Calculated properties

Within r2SCAN on rescaled RPBE geometries, an interstitial sulfur atom in Ni (Fm-3m) (ferromagnetic, p(S2) = 1 bar, assuming no compound formation) (remark: not checked against measurements; this functional tends to overestimate metals' moments) is found to have a common logarithm of the equilibrium S-to-host atom ratio in solid solution at 100 °C of -31.2, a common logarithm of the equilibrium S-to-host atom ratio in solid solution at 400 °C of -19.7 and a common logarithm of the equilibrium S-to-host atom ratio in solid solution at 800 °C of -14.2. The bound vacancy–sulfur pair in Co (P6_3/mmc) (FM, equilibrium vacancies, p(H2S) = p(H2) = 1 bar, compound formation neglected) was studied in RPBE (remark: not checked against measurements), where its common logarithm of the equilibrium S-to-host atom ratio in solid solution at 100 °C equals -15.4, its common logarithm of the equilibrium S-to-host atom ratio in solid solution at 400 °C equals -8.9 and its common logarithm of the equilibrium S-to-host atom ratio in solid solution at 800 °C equals -5.8.